| Formula | Symmetry | Case | Functional | Remark | Result | measured |
|---|---|---|---|---|---|---|
| ZrS2 | Pca2_1, #29 | - | MACE-MPA-0 (machine-learned potential) | - | formation energy per atom -1.40 eV/atom | ZrS2 (P-3m1): formation enthalpy -135.3 kcal/mol, or -1.956 eV/atom (298 K) |
| TaRuPtCo | Pmmm, #47 | 7.5 GPa | DFT (r2SCAN) | - | density of states N(E) averaged over approximately EF ± 0.2 eV 0.521 states/eV per atom; mean Fermi speed 4.404 10⁵ m/s | - |
| LuAg | Pm-3m | - | WC | without LO-TO splitting | maximum zone-center phonon frequency (no LO-TO splitting) 122 1/cm | - |
| In4Se3S | - | 2D sheet, isotropic in-plane strain of +2% | PET-OMAD-S (machine-learned potential) | - | elastic strain energy 5.585 meV/atom; mean in-plane stress (σxx + σyy)/2 (negative in compression) 1.256 N/m | - |
| ScTaO4 | I-4m2, #119 | +3% strain applied along the [100] axis | DFT (r2SCAN) | - | average electron effective mass 0.52 m₀ | - |
| AlB5N6 | P3m1, #156 | - | GFN1-xTB (tight binding) | - | average volume per atom 6.8 Å^3/atom | - |
| CrVO4 | Cmmm, #65 | -1% strain applied along the [001] axis | DFT-PBE | - | unit-cell parameter a 6.380 Å; unit-cell edge length b 6.452 Å; unit-cell edge length c 2.853 Å; calculated density 4.721 g/cc; average distance from each atom to its closest neighbor 1.914 Å; minimum first-shell coordination distance d_min of O 1.914 Å | - |
| ScNbGe4 | F222, #22 | - | PET-OMAD-S (machine-learned potential) | - | formation energy per atom -0.48 eV/atom | - |
| NaLiAg2In4S8 | C2, #5 | ε_biax = +1.5% in the (001) plane | DFT (r2SCAN) | - | average electron effective mass 0.22 m₀ | - |
| InAlO3 | P6_3/mmc, #194 | 4.5 GPa | DFT-PBEsol | - | unit-cell parameter a 3.232 Å; unit-cell edge length c 11.82 Å; calculated density 5.894 g/cc; average distance from each atom to its closest neighbor 1.926 Å; minimum first-shell coordination distance d_min of Al 1.866 Å; longest Al–neighbour distance in the first coordination sphere 1.869 Å | - |
| Fe2PtNi | Pmmm, #47 | - | SevenNet-l3i5 (machine-learned potential) | doubtful: it relaxed to a cell whose proportions differ from the given one's by over 8% | average volume per atom 12.8 Å^3/atom | - |
| β-Si3N4 | P6_3/m, #176 | +1% strain applied along the [0001] axis | hybrid DFT (HSE06) | - | theoretical Eg^dir 5.851 eV | unstrained Si3N4 (c (cubic), Fd-3m): band gap 4.8 eV |
| NaSc2FeO6 | R-3, #148 | - | DFT (r2SCAN) | doubtful | average electron effective mass 2.95 m₀ | - |
| SnPtSe4 | - | 2D sheet, uniaxial strain of +2.4% in the sheet plane, transverse to the shortest primitive vector | DFT-PBE | - | unit-cell parameter a 3.797 Å; unit-cell edge length b 6.748 Å; average distance from each atom to its closest neighbor 2.579 Å; thickness excluding van der Waals radii 2.976 Å; minimum first-shell coordination distance d_min of Pt 2.544 Å; longest Pt–neighbour distance in the first coordination sphere 2.549 Å | - |
| PbO | - | 2D sheet, uniaxial strain of +1.2% in the sheet plane, transverse to the shortest primitive vector | PET-OMAD-S (machine-learned potential) | - | elastic strain energy 0.233 meV/atom; 2D uniaxial stress σ (positive in tension) 0.190 N/m | - |
| Ge3SiO8 | C2/m, #12 | -0.8% strain applied along the [100] axis | PET-OMAD-S (machine-learned potential) | - | elastic strain energy 0.373 meV/atom; uniaxial tensile stress (negative in compression) -1.690 GPa | - |
| SnSi4C5 | R3m, #160 | ε_biax = +0.5% in the (0001) plane | DFT-PBE | - | average electron effective mass 0.39 m₀ | - |
| NaCl | - | - | DFT-PBEsol | - | static relative permittivity 6.0 | static permittivity 5.89 |
| AlPO4 | I-4, #82 | -1.2% strain applied along the [110] axis | MACE-MPA-0 (machine-learned potential) | - | elastic strain energy 0.315 meV/atom; uniaxial tensile stress (negative in compression) -0.510 GPa | - |
| AlB2As3 | P-3m1, #164 | 4.5 GPa | PBEsol+D3(BJ) | - | theoretical bandgap 0.00 eV | - |
| Ge2SSe3 | C2, #5 | -1.6% strain applied along the [001] axis | DFT (r2SCAN) | - | min. optical phonon freq. at Γ (imag. as negative) 56.94 1/cm; average ε∞ 6.318; static refractive index n(0) averaged over directions 2.514 | - |
| CuBO2 | P2_1/c, #14 | - | SevenNet-l3i5 (machine-learned potential) | doubtful: it relaxed to a cell whose proportions differ from the given one's by over 8% | average volume per atom 12.1 Å^3/atom | - |
| PbSrHf2O6 | I-42m, #121 | - | WC | - | theoretical Eg^dir 3.319 eV | - |
| Cd2AsI | R-3m, #166 | ε_biax = -2% in the (10-10) plane | PET-OMat-S (machine-learned potential) | - | average volume per atom 27.5 Å^3/atom | - |
| Pb2TiTaO6 | P4/mmm, #123 | - | TPSS | doubtful | magnetization M 0.07 μ_B/atom | - |
| ScTi4AlN2 | P-6m2, #187 | - | MACE-MPA-0 (machine-learned potential) | - | bulk modulus K 132 GPa | - |
| ZrCoSb | F-43m, #216 | lattice fixed to that of ZrCoBi | DFT (LDA) | - | average electron effective mass 1.72 m₀ | - |
| Al4N3F3 | C2 | - | GW (G₀W₀@PBEsol) | - | theoretical bandgap 4.88 eV | - |
| RuNi | P4/mmm | - | DFT (LDA) | - | average volume per atom 11.6 Å^3/atom | - |
| CsCu2Br3 | Cmcm, #63 | - | WC | without LO-TO splitting | maximum zone-center phonon frequency (no LO-TO splitting) 201 1/cm | - |
| Cr3Fe3Sn2 | P-6m2, #187 | +2% strain applied along the [0001] axis | DFT-PBE | - | unit-cell parameter a 5.472 Å; unit-cell edge length c 4.434 Å; calculated density 8.102 g/cc; average distance from each atom to its closest neighbor 2.464 Å; minimum first-shell coordination distance d_min of Sn 2.741 Å; longest Sn–neighbour distance in the first coordination sphere 2.879 Å | - |
| Ag9InSnSb | P4mm, #99 | - | DFT-PBEsol | - | density of states N(E) averaged over approximately EF ± 0.4 eV 0.315 states/eV per atom | - |